{"compound": "BaTi5GaN2", "space_group": "I4mm", "method": "r2SCAN meta-GGA", "computed band gap E_g [eV]": 0.00}
{"compound": "SiPN3", "space_group": "Cc", "method": "HSE06 hybrid DFT", "computed band gap E_g [eV]": 5.75}
{"compound": "BSe", "space_group": "R-3m", "method": "HSE06 hybrid DFT", "computed band gap E_g [eV]": 2.65}
{"compound": "Ce3EuErN5", "space_group": "R-3m", "method": "r2SCAN meta-GGA", "remark": "4f levels left out", "computed band gap E_g [eV]": 0.00}
{"compound": "FeCrN2", "space_group": "I-42d", "method": "r2SCAN meta-GGA", "computed band gap E_g [eV]": 0.00}
{"compound": "SrF2", "space_group": "Pnma", "method": "r2SCAN meta-GGA", "computed band gap E_g [eV]": 8.15}
{"compound": "Cs5Li3Al6TiF30", "space_group": "Cm", "method": "HSE06 hybrid DFT", "computed band gap E_g [eV]": 3.23}
{"compound": "Ca2MgZnAs2Cl2", "space_group": "P3m1", "method": "r2SCAN meta-GGA", "computed band gap E_g [eV]": 1.87}
{"compound": "Pt3InAs5", "space_group": "R3m", "method": "r²SCAN+rVV10", "computed band gap E_g [eV]": 0.00}
{"compound": "In2WO3", "space_group": "Cmcm", "method": "r2SCAN meta-GGA", "computed band gap E_g [eV]": 0.00}
{"compound": "Dy2MoO5", "space_group": "C2/m", "method": "r2SCAN meta-GGA", "remark": "4f levels left out", "computed band gap E_g [eV]": 0.27}
{"compound": "Zr2TiO6", "space_group": "P-1", "method": "HSE06 hybrid DFT", "computed band gap E_g [eV]": 4.62}
{"compound": "LiSbO3", "space_group": "Pnna", "method": "HSE06 hybrid DFT", "computed band gap E_g [eV]": 4.28}
{"compound": "ZnFeScO4", "space_group": "P4122", "method": "r²SCAN+U", "computed band gap E_g [eV]": 2.38}
{"compound": "Mg17Mn3V5O25", "space_group": "Cm", "method": "r²SCAN+U", "computed band gap E_g [eV]": 2.36}
{"compound": "Mn3F8", "space_group": "P-1", "method": "r²SCAN+U", "computed band gap E_g [eV]": 1.16}